Calculated properties

Q: What does LDA give for a V_Se[0] center in Ga2TeSe in R3m, No. 160 (28-atom supercell, elemental reference states) (remark: doubtful: it includes the strain energy of another functional's geometry)?
A: The formation energy is 3.30 eV.

Q: What does AM05 give for Ni4GeSi3 in R3, No. 146?
A: The average DOS within approximately ±0.4 eV of the Fermi level is 0.385 states/eV per atom.